DFT results

rigid-ion Morse (force field) predicts that argutite (germanium(IV) oxide) (-3.6% biaxial strain in the (001) plane) has a frequency of the lowest Γ-point optical mode (negative values denote imaginary frequencies) of 214.8 cm-1.